Computed values

At the HSE06 level, LaIrGa3 (space group I4mm) shows a ΔEf of -0.76 eV atom⁻¹. According to RPA@r2SCAN, TiV3C4 (space group Pm-3m) has a ΔEf of -0.58 eV atom⁻¹. According to SG4, ordered In0.25Al0.75P0.75Sb0.25 (space group Pmm2) has a ΔEf of -0.26 eV atom⁻¹. According to r2SCAN, LiMgInO3 (space group Imm2) has a ΔEf of -2.33 eV atom⁻¹. According to PBEsol, ordered BiAl0.75Ga0.25O3 (space group P-1) has a ΔEf of -2.00 eV atom⁻¹. According to HSE06, Sc2YN3 (space group Pmmn) (remark: doubtful: it includes the strain energy of another functional's geometry) has a ΔEf of -2.00 eV atom⁻¹. According to r2SCAN, Sr3As2 (space group P-3m1) (remark: doubtful: it relaxed to a cell whose proportions differ from the given one's by over 8%) has a ΔEf of -1.33 eV atom⁻¹. Measurements on Sr3As2 (phase not stated) find a formation enthalpy of -147.3 kcal/mol (298 K). At the OFR2 level, CaRhP (space group P-6m2) shows a ΔEf of -0.98 eV atom⁻¹. According to rSCAN, La2RuPd (space group P4/mmm) (remark: doubtful: it includes the strain energy of another functional's geometry) has a ΔEf of -0.50 eV atom⁻¹. At the r2SCAN level, WIn2BiO8 (space group Cmmm) shows a ΔEf of -1.78 eV atom⁻¹. According to LDA, Zr6N (space group P-31m) has a ΔEf of -0.65 eV atom⁻¹. According to SevenNet-0 (machine-learned potential), AlSiP (space group R3m) has a ΔEf of -0.37 eV atom⁻¹. At the BEEF-vdW level, Pt3S (space group Cmcm) shows a ΔEf of 0.03 eV atom⁻¹. At the PBEsol level, Mg2Al2O5 (space group Ima2) shows a ΔEf of -2.85 eV atom⁻¹. According to PET-OMat-S (machine-learned potential), SrMgNI (space group P-6m2) has a ΔEf of -0.89 eV atom⁻¹. According to LDA, ordered BaTeSe0.5S1.5 (space group Fmm2) (remark: doubtful: it includes the strain energy of another functional's geometry) has a ΔEf of -1.14 eV atom⁻¹.